First-principles data

[rSCAN] MoBiN3 [Ama2]: volume per atom = 15.5 Å³/atom
[PET-OMat-S (machine-learned potential)] Nb2As2P [Cm]: volume per atom = 18.4 Å³/atom
[SCAN+rVV10] RuGdNaH6 [F-43m]: volume per atom = 9.5 Å³/atom
[HSE06] ScYLi2Te4 [Imma]: computed E_gap = 1.35 eV
[r2SCAN] ErSb2O4Cl [P4/mmm]: volume per atom = 15.5 Å³/atom
[HSE06] Al8Cu3Ti [C222], external pressure of 3 GPa: DOS near EF (about ±0.4 eV) = 0.282 states/eV per atom
[rev-vdW-DF2] NbHf3O8 [P-4m2] (remark: doubtful: the cell isn't fully relaxed): DOS near EF (about ±0.4 eV) = 0.307 states/eV per atom
[r2SCAN] La3Ni2N3P2 [I4/mmm]: unit-cell edge length a = 3.803 Å, cell length c = 21.40 Å, mass density = 6.846 g/cc, average nearest-neighbor distance ⟨dNN⟩ = 2.170 Å
[SevenNet-0 (machine-learned potential)] CdHg2ZnS4 [Ama2]: formation energy from the elements = -0.40 eV atom⁻¹
[PBEsol+DMFT] L12 FePd3 [Pm-3m], -0.8% uniaxial strain along [110]: highest long-lived on-site d-electron moment in the paramagnetic (PM) phase = 2.974 Bohr magnetons, largest equal-time local magnetic moment of any d shell = 3.084 Bohr magnetons
[SevenNet-0 (machine-learned potential)] CuRh4Sc5 [P4/mmm]: minimum optical phonon frequency ω_min at the Γ point (imaginary modes negative) = 35.47 1/cm
[optB88-vdW] PbAu2Sb [P4/mmm] (remark: without LO-TO splitting): maximum zone-center phonon frequency (no LO-TO splitting) = 117 1/cm
[PET-OMat-S (machine-learned potential)] Sn2InNi2 [P3m1]: formation energy from the elements = -0.10 eV atom⁻¹
[PBEsol+U] TiZnCl6 [Fm-3m]: volume per atom = 26.1 Å³/atom
[r2SCAN+rVV10] RePtSe2Te2 [P-3m1]: volume per atom = 23.3 Å³/atom
[RS-DDH] CH4N2O [P4/nmm]: computed E_gap = 8.18 eV